Simulation summary

the reaction TaCp(NH)* + H* → Ta(NH)* + CpH* on N-terminated ε-TaN(10-11) | RPBE//rev-vdW-DF2 (remark: this method puts whole depositions too far uphill) | reaction energy with each species adsorbed separately 1.76 eV
bare (110)-oriented tungsten surface, surface W atom (bonded to 10 W, and to Cl of the adsorbate; level with the adsorbate-free surface's top heavy atom; one of 7 alike) beside reacted NbCl5 (split into Cl2Nb (on W) and 3 × Cl (on W)), surface coverage 0.88 nm⁻² | RPBE ΔSCF on r2SCAN+rVV10 geometries (remark: its lab check passed, but had no case like this; other products may be lower) | W 4f7/2 binding energy (referenced to the Fermi level, calibrated to one measured line) 31.26 eV | W 4f7/2 binding energy shift relative to the substrate peak -0.13 eV
cubic ZnS (F-43m) with I at 3.12% of the S positions and a dopant density of 8.0 × 10²⁰ /cm³, periodic dopants in the neutral charge state, lattice vectors of the r2SCAN-relaxed undoped host, spin-orbit effects omitted | HSE06 on r2SCAN geometries (remark: this method missed its lab check; the sampled k-points may miss some valleys) | blue shift of the absorption edge of the undoped host at the same electron concentration in jellium 1.065 eV | electron optical mass in the jellium-doped pure host at equal carrier density 0.419 m_0 | unscreened Drude plasma energy with the dopants replaced by jellium at the same free-electron density 1.62 eV
zinc-blende AlAs [F-43m], O on As's site next to O on As's site, charge +2, C2v symmetry, local vibrational mode: the 5th highest of 10 found about its light atoms | r²SCAN (remark: further local modes may be missing; may lie within the host's longitudinal optical band) | normalized kinetic energy distribution (KED) weight of the Al atom contributing most to the mode out of 3 nearby 0.12 | fraction of the mode's kinetic energy on the other of the two defect O atoms 0.09 | fraction of the mode's kinetic energy on one of the two O atoms of the defect 0.07 | proportion of the vibrational mode's kinetic energy carried by an Al neighbour 1.94 Å away from the O of the defect (greatest share of 4 such neighbours) 0.07 | proportion of the vibrational mode's kinetic energy carried by an Al neighbour 1.94 Å away from the O of the defect (2nd greatest share of 4 such neighbours) 0.07 | fraction of the mode's kinetic energy on an Al atom 1.94 Å from the defect's O (3rd largest fraction among 4 such atoms) 0.06
formation of RuH(SH)(CO)4 from Ru(CO)4 and H2S by gas-phase oxidative addition | transition-state theory with Eckart tunneling on PBE0-D3(BJ)//ωB97X-D3(BJ) (remark: the same calculation in ωB97M-V missed its lab check on rates; overstated, as the saddle lies below the reactants; may be far slower at low pressure) | log10 of the high-pressure-limit rate constant (cm³ molecule⁻¹ s⁻¹) at 100 °C -9.8 | log10 of the high-pressure-limit rate constant (cm³ molecule⁻¹ s⁻¹) at 200 °C -10.4 | log10 of the high-pressure-limit rate constant (cm³ molecule⁻¹ s⁻¹) at 300 °C -10.9 | log10 of the high-pressure-limit rate constant (cm³ molecule⁻¹ s⁻¹) at 400 °C -11.2
silica [#152], cleavage along the (11-20) plane, α-quartz, corrugated cleavage surfaces interlocking by 1.05 Å, both O-terminated | r²SCAN (remark: on a k-mesh that may miss the band edges) | computed bandgap at a rigid opening displacement of 1.05 Å 2.41 eV | computed bandgap at a rigid opening displacement of 1.4 Å 1.18 eV | computed bandgap at a rigid opening displacement of 1.9 Å 0.22 eV | computed bandgap at a rigid opening displacement of 2.6 Å 0.42 eV | computed bandgap at a rigid opening displacement of 3.6 Å 0.17 eV
otherwise unpassivated GaSb(110) surface, reaction SH* → S* + H* (decomposition of an adsorbed fragment; the group's H moves to a surface Sb atom that is three or more bonds from its site, and its S atom bonds to a surface Sb atom that is bonded to its site) at two bonded surface atoms (Ga-SH and Sb-H), 1.58 nm² supercell | r2SCAN+rVV10 | transition-state interatomic distance of the H–Sb bond made in the reaction 1.70 Å | transition-state interatomic distance of the S–Sb bond made in the reaction 2.76 Å | TS bond length of the S–H bond that is cleaved 3.05 Å | lower limit of the transition-state imaginary frequency 43 cm⁻¹
Cl loss from SiH3Cl* to give SiH3* and Cl* on the Si-terminated (112) facet of tetragonal-phase WSi2 already carrying 6.4 Br adatoms per nm², supercell area of 1.24 nm² | optB88-vdW//rev-vdW-DF2 (remark: the same calculation in rev-vdW-DF2 missed its lab check on clean surfaces' barriers; the layer has a lower arrangement that the search missed; the surface itself rearranges; the layer rearranges into a higher form than its reference, and a lower one may exist; it binds differently on the clean surface) | transition-state energy relative to that on the clean surface, both referenced to the gas phase 1.42 eV
cleavage of the W–O bond by H3PO4 in water for the WO2(OH)-OWO2OH cluster model of WO3, 1 M etchant, no further explicit water, pathway beginning with the metal binding the incoming group | r2SCAN-D4/SMD//B3LYP-D4 (remark: this method missed its lab check; rough, as its top isn't a saddle; the metal has fewer neighbors than in many solids, so may react far more easily than its film; the metal may hold too few waters; ωB97M-V's barriers on metals are below measured ones; forms with a further bridge, which can be much lower, were left out) | maximum Gibbs energy rise from the reactants or any minimum to a later transition state at 25 °C 30.1 kJ/mol | log10 of the per-bond transition state theory rate in s⁻¹ at 25 °C in 1 M etchant 7.5
bare (111)-oriented rhodium surface, ordered monolayer of the thiol C6H6S (R-SH → RS* + ½ H2, R = phenyl), coverage 4.6 molecules nm⁻², 2 per surface cell | rev-vdW-DF2 (remark: this kind of calculation missed its lab check) | monolayer thickness (top atom of the uncoated surface to top atom of the molecules, excluding H) 6.1 Å
aqueous conversion of [Mn(C2H3O2)2(H2O)3] (distorted octahedral, sextet, ligand bound by 3 carboxyl O) to [Mn(C2H3O2)2(H2O)4] (octahedral, sextet, ligand bound by 2 carboxyl O), balanced by liquid water; ligand, in any protonation state: acetate | PBE0-D3(BJ)/SMD//B3LYP-D4 with no outer waters (remark: not checked against measurements) | standard Gibbs free energy change at 25 °C 4.8 kJ/mol
hexagonal lanthanum oxide, defect pair of Si replacing La and the H interstitial, charge +1, spin 1/2, about C1 symmetry, nucleus: O with 4 La at 2.32 to 2.43 Å, 4.6 Å from the atom with the most spin | HSE06 (remark: this charge is never the stable one; probably depends on the cell's size) | isotropic hyperfine interaction with the oxygen-17 nucleus -2.55 MHz | axial component of the ¹⁷O hyperfine tensor, (A∥ − A_iso)/2 -4.23 MHz | electric quadrupole interaction constant eQV_zz/h of O-17 0.98 MHz | η 0.89 | ∫(ρ↑ − ρ↓) dV over the atom's Voronoi cell 0.080 electrons | l = 1 component of the spin population in the atom's PAW sphere 0.016 electrons